First-principles data

When NiAl (space group Pm-3m, No. 221) (sheared along [1-10] on (110), cell otherwise free to relax) is calculated with r2SCAN meta-GGA, the separation of the neighboring nickel atoms pulled apart most when sheared to 0% strain is 2.860 Å, the separation of the neighboring nickel atoms pulled apart most when sheared to 1.4% strain is 2.881 Å, the separation of the neighboring nickel atoms pulled apart most when sheared to 3.5% strain is 2.915 Å, the separation of the neighboring nickel atoms pulled apart most when sheared to 7% strain is 2.976 Å, the separation of the neighboring nickel atoms pulled apart most when sheared to 10.5% strain is 3.041 Å and the separation of the neighboring nickel atoms pulled apart most when sheared to 14% strain is 3.109 Å.